formula	case	functional	remark	result
otherwise H-covered Si(001)-2×1	band of the symmetric Ge-H stretch of GeH3 bonded to Ge (one mode per cell) at the reacting site after the step GeH4(g) → GeH3* + H* (at the two atoms of one dimer (bare Si and bare Ge)), 2.4 nm² cell	r²SCAN+rVV10	the product may have lower forms	harmonic wavenumber 2118 cm^-1; anharmonic frequency (Morse estimate) 2039 cm^-1; harmonic vibrational frequency upon H-to-D isotopic substitution 1501 cm^-1
NH2-terminated α-cristobalite SiO2(101) (4.9 NH2/nm²)	band of the Si-N stretch of NH2 bonded to Hf and Si (mixed with the motion of the slab's own bonds; 2 modes per cell) at the reacting site after the step N-H* + HfCl4 → N-HfCl3* + HCl, 1.6 nm² per periodic cell	r²SCAN+rVV10	such values missed their lab check in r2SCAN+rVV10; one of several forms of this termination; the product may have lower forms	intensity-weighted harmonic frequency ΣI_iω_i/ΣI_i 833 cm^-1; harmonic vibrational frequency upon H-to-D isotopic substitution 814 cm^-1